Computed values

## cubic Y2O3 (space group Ia-3), Ca on Y's site next to Hf on Y's site, charge -1, spin 1/2, on the Y site with 6 O at a mean 2.28 Å and the Y site with 6 O at a mean 2.28 Å, about C1 symmetry, nucleus: Y with 6 O at 2.24 to 2.39 Å, 3.8 Å from the atom with the most spin
HSE06 results
remark: hardly checked against measurements for such a metal; the orbital term is left out, and may be large; the isotropic part lacks core polarization
isotropic ⁸⁹Y hyperfine coupling a: -21.7 MHz
axial ⁸⁹Y hyperfine coupling b (A∥ = a + 2b): -2.64 MHz